{"compound": "O vacancy near the interface of SiO2 on the ±c polar faces of 4H-SiC", "system": "0.4 Å into the amorphous SiO2 from interface 2, the C face, (000-1), of 4H-SiC against SiO2, total charge 0, reaction: Si-C + H2 → Si-H + H-C", "method": "r2SCAN + harmonic transition-state theory", "remark": "one path at one site in one model; only H's modes are counted; no tunnelling; not checked against measurements", "kinetic isotope effect on the forward rate, hydrogen over deuterium (at 125 °C)": 1.7, "kinetic isotope effect on the forward rate, hydrogen over deuterium (at 400 °C)": 1.8, "kinetic isotope effect on the reverse rate, hydrogen over deuterium (at 125 °C)": 3.0, "kinetic isotope effect on the reverse rate, hydrogen over deuterium (at 400 °C)": 2.0}
{"compound": "an O vacancy near the interface of amorphous HfO2 on amorphous InGa3Zn2O8", "system": "6.3 Å into the amorphous InGa3Zn2O8 from interface 2, total charge +1, reaction: H in the O vacancy → the vacancy + H on a nearby anion", "method": "r2SCAN + harmonic transition-state theory", "remark": "one path at one site in one model; only H's modes are counted; no tunnelling; not checked against measurements", "kinetic isotope effect on the forward rate, hydrogen over deuterium (at 125 °C)": 1.9, "kinetic isotope effect on the forward rate, hydrogen over deuterium (at 400 °C)": 1.6, "kinetic isotope effect on the reverse rate, hydrogen over deuterium (at 125 °C)": 4.6, "kinetic isotope effect on the reverse rate, hydrogen over deuterium (at 400 °C)": 2.5}
{"compound": "near-interface Si dangling bond backed by three Si, HfO2 on Si(001)", "system": "0.6 Å into the Si from interface 1, the upper (001) face of Si against HfO2, total charge 0, reaction: among the atoms of Si• + HF, a step that breaks Si-Si, Hf-F and O-H and forms Si-F, Si-H and O-Hf", "method": "r2SCAN + harmonic transition-state theory", "remark": "one path at one site in one model; a more direct path may be much lower; an end point may not be fully relaxed; more than one step, with one saddle converged; only H's modes are counted, with one too many at the saddle; no tunnelling; not checked against measurements", "kinetic isotope effect on the forward rate, hydrogen over deuterium (at 125 °C)": 1.4, "kinetic isotope effect on the forward rate, hydrogen over deuterium (at 400 °C)": 1.2}
{"compound": "a Si dangling bond (backed by two N and one O) near the interface of SiO2 on Si3N4", "system": "0.7 Å into the amorphous Si3N4 from interface 2, total charge 0, reaction: Si-H → bare Si + H on a nearby anion", "method": "r2SCAN + harmonic transition-state theory", "remark": "one path at one site in one model; more than one step, with one saddle converged; only H's modes are counted; no tunnelling; not checked against measurements", "kinetic isotope effect on the forward rate, hydrogen over deuterium (at 125 °C)": 2.3, "kinetic isotope effect on the forward rate, hydrogen over deuterium (at 400 °C)": 1.8, "kinetic isotope effect on the reverse rate, hydrogen over deuterium (at 125 °C)": 3.9, "kinetic isotope effect on the reverse rate, hydrogen over deuterium (at 400 °C)": 2.4}
{"compound": "an N dangling bond (backed by two Si) near the interface of Si3N4 on the polar faces of GaN", "system": "2.7 Å into the amorphous Si3N4 from interface 1, the Ga face, (0001), of GaN against Si3N4, total charge 0, reaction: N-H + H′2 → N-H′ + HH′", "method": "r2SCAN + harmonic transition-state theory", "remark": "one path at one site in one model; the bonds that change differ from those named; more than one step, with one saddle converged; only H's modes are counted, with one too many at the saddle; no tunnelling; not checked against measurements", "kinetic isotope effect on the forward rate, hydrogen over deuterium (at 125 °C)": 1.4, "kinetic isotope effect on the forward rate, hydrogen over deuterium (at 400 °C)": 1.2, "kinetic isotope effect on the reverse rate, hydrogen over deuterium (at 125 °C)": 0.9, "kinetic isotope effect on the reverse rate, hydrogen over deuterium (at 400 °C)": 1.0}
{"compound": "Si DB (back bonds: 2 Ge, 1 Si) near the HfO2/SiO2/Si0.75Ge0.25(001) interface (Si0.75Ge0.25 pseudomorphic to Si)", "system": "0.6 Å into the Si0.75Ge0.25 from interface 4, the lower (001) face of Si0.75Ge0.25 against SiO2, total charge 0, reaction: Si-F + H2O → Si-OH + HF", "method": "r2SCAN + harmonic transition-state theory", "remark": "one path at one site in one model; only H's modes are counted, with one too many at the saddle; no tunnelling; not checked against measurements", "kinetic isotope effect on the forward rate, hydrogen over deuterium (at 125 °C)": 2.2, "kinetic isotope effect on the forward rate, hydrogen over deuterium (at 400 °C)": 1.6, "kinetic isotope effect on the reverse rate, hydrogen over deuterium (at 125 °C)": 1.7, "kinetic isotope effect on the reverse rate, hydrogen over deuterium (at 400 °C)": 1.3}
{"compound": "O vacancy near the a-HfO2/monolayer-WSe2 interface", "system": "2.0 Å into the amorphous HfO2 from interface 1, total charge +2, reaction: H in the O vacancy + H on a nearby anion → the vacancy + H2", "method": "r2SCAN+rVV10 + harmonic transition-state theory", "remark": "one path at one site in one model; the reactants have a lower arrangement; only H's modes are counted; no tunnelling; not checked against measurements", "kinetic isotope effect on the forward rate, hydrogen over deuterium (at 125 °C)": 3.2, "kinetic isotope effect on the forward rate, hydrogen over deuterium (at 400 °C)": 2.2}
{"compound": "oxygen vacancy near the a-HfO2/a-In2O3 interface", "system": "1.0 Å into the amorphous HfO2 from interface 1, total charge +1, reaction: H in the O vacancy → the vacancy + H on a nearby anion", "method": "r2SCAN + harmonic transition-state theory", "remark": "one path at one site in one model; only H's modes are counted; no tunnelling; not checked against measurements", "kinetic isotope effect on the forward rate, hydrogen over deuterium (at 125 °C)": 1.6, "kinetic isotope effect on the forward rate, hydrogen over deuterium (at 400 °C)": 1.5, "kinetic isotope effect on the reverse rate, hydrogen over deuterium (at 125 °C)": 5.1, "kinetic isotope effect on the reverse rate, hydrogen over deuterium (at 400 °C)": 2.6}
{"compound": "Si₂Ge≡Ge• centre near the SiO2/relaxed Si0.5Ge0.5(001) interface", "system": "0.9 Å into the Si0.5Ge0.5 from interface 1, total charge 0, reaction: Ge• + HF → Ge-F + H", "method": "r2SCAN + harmonic transition-state theory", "remark": "one path at one site in one model; the released atom ends up bonded, not free; only H's modes are counted; no tunnelling; not checked against measurements", "kinetic isotope effect on the forward rate, hydrogen over deuterium (at 125 °C)": 6.3, "kinetic isotope effect on the forward rate, hydrogen over deuterium (at 400 °C)": 3.0}
{"compound": "nitrogen vacancy near the Si2N2O/Si(001) interface", "system": "1.4 Å into the amorphous Si2N2O from interface 1, total charge +2, reaction: H in the N vacancy → the vacancy + H on a nearby anion", "method": "r2SCAN + harmonic transition-state theory", "remark": "one path at one site in one model; only H's modes are counted; no tunnelling; not checked against measurements", "kinetic isotope effect on the forward rate, hydrogen over deuterium (at 125 °C)": 2.1, "kinetic isotope effect on the forward rate, hydrogen over deuterium (at 400 °C)": 1.7}
{"compound": "a regular In-O bond near the interface of amorphous Al2O3 on amorphous InGaZnO4", "system": "2.0 Å into the amorphous InGaZnO4 from interface 1, total charge 0, reaction: In-O + NH3 → In-NH2 + H-O", "method": "r2SCAN + harmonic transition-state theory", "remark": "one path at one site in one model; the bonds that change differ from those named; an end point may not be fully relaxed; more than one step, with one saddle converged; only H's modes are counted; no tunnelling; not checked against measurements", "kinetic isotope effect on the forward rate, hydrogen over deuterium (at 125 °C)": 4.2, "kinetic isotope effect on the forward rate, hydrogen over deuterium (at 400 °C)": 2.5}
{"compound": "a regular Si-Si bond near the interface of nitrided SiO2 on Si(001)", "system": "1.2 Å into the Si from interface 1, total charge 0, reaction: Si-Si + HCl → Si-Cl + H-Si", "method": "r2SCAN + harmonic transition-state theory", "remark": "one path at one site in one model; a route with other bond changes is lower; more than one step, with one saddle converged; only H's modes are counted, with one too many at the saddle; no tunnelling; not checked against measurements", "kinetic isotope effect on the forward rate, hydrogen over deuterium (at 125 °C)": 1.6, "kinetic isotope effect on the forward rate, hydrogen over deuterium (at 400 °C)": 1.3, "kinetic isotope effect on the reverse rate, hydrogen over deuterium (at 125 °C)": 1.3, "kinetic isotope effect on the reverse rate, hydrogen over deuterium (at 400 °C)": 1.1}